Simulation summary

NbOI2-type NbOBr2 monolayer, with +1% strain applied biaxially, polarization flipped uniformly at constant lattice parameters by r²SCAN+rVV10 (remark: not checked against measurements) => switching barrier 39.72 meV per 8-atom cell